Calculated properties

r2SCAN predicts that a tungsten atom occupying a titanium lattice site (W_{Ti}) in rhombohedral barium titanate has a distance from the W atom to its nearest neighbour, O (charge +2) of 1.90 Å, a displacement of the W atom from the lattice site (charge +2) of 0.12 Å, a distance from the W atom to its nearest neighbour, O (charge +1) of 1.90 Å and a displacement of the W atom from the lattice site (charge +1) of 0.12 Å.